Simulation summary

We ran rVV10 on a sheet of 16H polytype of CdI2 (P6_3mc) (thickness of 3 layers) and found that its electron affinity is 4.28 eV.